First-principles data

Task: estimate the DFT (r2SCAN) result for ZrCoSi (Imm2, no. 44).
Answer: elastic shear modulus 78 GPa and Young's modulus E 201 GPa

Q: What does DFT (r2SCAN) give for ZrPd6Cu (P4/mmm)?
A: The elastic shear modulus is 54 GPa and the Young's modulus E is 147 GPa.

Task: estimate the DFT (r2SCAN) result for Pd4Au3Al (I4/mmm, no. 139).
Answer: elastic shear modulus 44 GPa and Young's modulus E 120 GPa

Q: What does DFT (r2SCAN) give for Mg2Pd5Bi (Pbam, no. 55)?
A: The elastic shear modulus is 35 GPa and the Young's modulus E is 97 GPa.

Task: estimate the r2SCAN+rVV10 result for Y3AlO6 (Cmc21, no. 36).
Answer: elastic shear modulus 72 GPa and Young's modulus E 188 GPa

Q: What does r2SCAN+rVV10 give for FeCuAl (P4/nmm, no. 129)?
A: The elastic shear modulus is 57 GPa and the Young's modulus E is 152 GPa.

Q: What does DFT (r2SCAN) give for kesterite Cu2ZnSiS4 (I-4)?
A: The elastic shear modulus is 39 GPa and the Young's modulus E is 101 GPa.

Q: What does r2SCAN+rVV10 give for La2Bi4O9 (C2, no. 5)?
A: The elastic shear modulus is 32 GPa and the Young's modulus E is 85 GPa.

Q: What does DFT (r2SCAN) give for LaCuIn4 (Cmcm)?
A: The elastic shear modulus is 28 GPa and the Young's modulus E is 73 GPa.

Task: estimate the DFT (r2SCAN) result for Rh2Pt (Pnma, no. 62).
Answer: elastic shear modulus 134 GPa and Young's modulus E 346 GPa

Q: What does r2SCAN+rVV10 give for Sr3ZnON2 (P4/mmm, no. 123)?
A: The elastic shear modulus is 45 GPa and the Young's modulus E is 114 GPa.

Q: What does DFT (r2SCAN) give for PrNiSi2 (Cmcm)?
A: The elastic shear modulus is 73 GPa and the Young's modulus E is 183 GPa.

Q: What does r2SCAN+rVV10 give for Ba6Hf5S16 (I4/mmm)?
A: The elastic shear modulus is 42 GPa and the Young's modulus E is 106 GPa.

Task: estimate the DFT (r2SCAN) result for La3Ag8Al3 (C2/m, no. 12).
Answer: elastic shear modulus 26 GPa and Young's modulus E 70 GPa

Task: estimate the DFT (r2SCAN) result for Sc4Te4Se (I4/m, no. 87).
Answer: elastic shear modulus 36 GPa and Young's modulus E 88 GPa

Q: What does r2SCAN+rVV10 give for Bi4As2S3 (P-3m1, no. 164)?
A: The elastic shear modulus is 20 GPa and the Young's modulus E is 52 GPa.

Q: What does r2SCAN+U give for Mo2O3 (R-3c, no. 167)?
A: The elastic shear modulus is 59 GPa and the Young's modulus E is 161 GPa.

Task: estimate the DFT (r2SCAN) result for Cu3VSe4 (I-42m, no. 121).
Answer: elastic shear modulus 19 GPa and Young's modulus E 52 GPa

Q: What does r2SCAN+rVV10 give for Ir4Si5 (P21/m)?
A: The elastic shear modulus is 110 GPa and the Young's modulus E is 283 GPa.

Q: What does DFT (r2SCAN) give for Ti3InC2 MAX phase?
A: The elastic shear modulus is 122 GPa and the Young's modulus E is 292 GPa.

Task: estimate the r2SCAN+rVV10 result for Dy12Ge5S28 (P1, no. 1).
Answer: elastic shear modulus 35 GPa and Young's modulus E 90 GPa

Task: estimate the DFT (r2SCAN) result for Ba3Ag2S4 (C2/m, no. 12).
Answer: elastic shear modulus 22 GPa and Young's modulus E 58 GPa

Q: What does DFT (r2SCAN) give for NaLiCdO2 (C2/m)?
A: The elastic shear modulus is 26 GPa and the Young's modulus E is 70 GPa.

Task: estimate the r2SCAN+rVV10 result for HfNb2C3 (P-3m1).
Answer: elastic shear modulus 215 GPa and Young's modulus E 519 GPa